Yttrium on the germanium site paired with nitrogen on the oxygen site in alpha-quartz germanium(IV) oxide (P3$_1$21) (charge +1, spin 1/2, about C1 symmetry, nucleus: Ge with 4 O at 1.70 to 1.84 Å, 2.73 Å from the atom with the most spin) was studied in HSE06 (remark: a lower, rearranged state exists), where its C$_Q$(⁷³Ge) equals -36.8 MHz, its asymmetry parameter η equals 0.14, its Voronoi spin population of the atom equals 0.001 electrons, its s-orbital spin population in the atom's PAW sphere equals -0.002 electrons, its N$_p$↑ − N$_p$↓ in the atom's PAW sphere equals -0.002 electrons and its d-projected spin magnetization within the atom's PAW sphere equals 0.002 electrons.